First-principles data

With rev-vdW-DF2, we obtain for SiH3 on Si-terminated tetragonal MoSi2(112) with 1.8 C6H6 nm⁻² preadsorbed (1.65 nm² cell) (remark: this method missed its lab check on clean surfaces; an adsorbed state may be short-lived) a ΔEf [SiH4(g)/H2(g) reference] of -0.60 eV.
Calculations on the antipolar Pbca phase of HfO2 with 6.25% Ce substitution on the cation sublattice (clamped to the polar phase's (001) plane at +1% biaxial strain, in its own lowest orientation, one quasi-random Hf30Ce2O64 cell) with LDA (remark: not checked against measurements) yield an energy difference from the polar Pca2_1 film, E − E_film(Pca2_1) of -16.7 meV per formula unit.